| formula | symmetry | theory | WF [eV] |
|---|---|---|---|
| (010)-oriented CuRh2Zn3 surface | Cmmm | r2SCAN+rVV10 | 4.84 |